Calculated properties

compound; symmetry; functional; remark; electron band mass [m₀]
Ag2PbSnCl6; R3; DFT-PBEsol; -; 0.94
Sr2YNbO6; C2/m; BEEF-vdW; doubtful; 0.90
SnGe2S6; C2/c; DFT-r2SCAN; -; 0.49
YPb2NbO6; C2/m; DFT-r2SCAN; -; 0.35
ordered Ca2Zn0.5Cd0.5As2; Cm; DFT (LDA); -; 0.33
Cs2LiOCl; P4/mmm; DFT-r2SCAN; -; 0.41
YTl2BiSe3S; Pm; DFT-PBEsol; -; 0.19
Cd2HfSnO6; R3; DFT-PBEsol; -; 0.26
Li5AuO2Te; P4/mmm; TASK; -; 0.55
In5Sb3Se3; Pmm2; r2SCAN+SOC; doubtful: the gap is so narrow that the bands may be inverted; 0.06
CaHAs; Pnma; DFT-r2SCAN; doubtful; 0.48
Cs2K2AuCl3; P4/mmm; DFT (LDA); -; 0.66
ZrSe2Cl2; P-1; r2SCAN+D3(BJ); doubtful; 2.26
AgAuZnCl4; I-4; WC; -; 0.36
InGa2P2As; I-4m2; DFT-PBEsol; -; 0.06
Cs3FCl2; P-3m1; DFT-PBEsol; -; 0.40
NaPtPS2O2; Ima2; DFT-r2SCAN; doubtful; 1.72
CaPbF6; R-3; DFT-PBEsol; -; 0.62
ordered MgSiP0.5Sb1.5; C2; DFT-PBEsol; -; 0.26
ScBi2InO6; R3; DFT-PBEsol; -; 0.78
Ca2CrSbO6; C2/m; DFT-PBEsol; -; 0.60
HfRuBr6; P-31m; r2SCAN+D3(BJ); doubtful; 1.58
Al5Bi2AsSb2; R3m; DFT-r2SCAN; -; 0.09
VInBiF6; P3; DFT-r2SCAN; -; 0.73